Crystal	Symmetry	System	Theory	Remark	Result
fcc elemental silver	-	neutral O at an interstitial site (O_i), 27-atom host supercell, chemical potentials taken from the elemental phases	r²SCAN	-	formation energy 0.25 eV
trigonal In2SeS	P-3m1, #164	2D sheet, 1L nanosheet	PBE+D3(BJ)-ATM	doubtful	electron affinity 4.59 eV
HfWO4	Pc	-	PBEsol	doubtful: it includes the strain energy of another functional's geometry	formation energy -2.57 eV/atom
Mg6SeTe5	P-3m1	(10-10) surface, 10.7 Å film	PBE0@PBE	-	calculated band gap 1.53 eV
gamma′-AlNi3	Pm-3m	-	PBE	-	volume 11.3 Å³/atom
anatase-type stannic oxide	-	Bi substituting for Sn (Bi_Sn), 1 out of 10	LDA	-	lattice constant a 4.006 Å; lattice constant c 10.35 Å; mean distance from the doped site to its 6 nearest neighbours 2.167 Å; change in volume per atom 2.727 %
YSc3InN5	Cm	neutral Sc vacancy (site 1 of 3), 30-atom cell	PBEsol	-	net spin moment of the cell 0.904 μB; largest spin moment on one atom 0.110 μB
SnGe3Si2N8	Pm	In substituting for Ge (site 2 of 3), 1 in 6	PBE	doubtful	net spin moment of the cell 0.390 μB; largest spin moment on one atom 0.095 μB